{"formula": "one Au atom adsorbed on the Al(111) slab with an applied equibiaxial tensile strain of 1.5%", "xc": "r2SCAN+rVV10", "distance to the nearest Al atom (at its lowest site) [Å]": 2.48, "height above the clean surface's outermost atom (at its lowest site) [Å]": 1.75, "Bader charge (at its lowest site) [e]": -1.46, "magnitude of its Hirshfeld spin moment (at its lowest site) [μB]": 0.00, "energy in the hcp hollow less that in the fcc hollow [eV]": 0.049}